DFT results

r2SCAN+rVV10 predicts that Fe on In's site in zinc-blende InSb (F-43m) has a Fe–Sb nearest-neighbour bond length for charge 0 of 2.62 angstrom and a Fe dopant offset from the lattice site at q = 0 of 0.07 angstrom.